DFT results

According to DFT (r2SCAN), As1 Cu8 (I4/mmm) has a bulk elastic modulus of 150 GPa.
According to r2SCAN+rVV10, Rb2SeS (P31m) has a bulk elastic modulus of 18 GPa.
According to r2SCAN+rVV10, Sn3 Sr1 Te4 (P4/mmm) has a bulk elastic modulus of 41 GPa.
At the DFT (PBEsol) level, Ge1 Pt1 Y2 (P21/m) shows a bulk elastic modulus of 97 GPa.
According to DFT (r2SCAN), Sc4ZrO (C2/c) has a bulk elastic modulus of 84 GPa.
According to DFT (r2SCAN), Al2 O5 V1 (C2/c) has a bulk elastic modulus of 233 GPa.
According to DFT (r2SCAN), Al1 V1 (Cmmm) has a bulk elastic modulus of 113 GPa.
At the DFT (r2SCAN) level, O1 Sr3 Te2 (Pnma) shows a bulk elastic modulus of 37 GPa.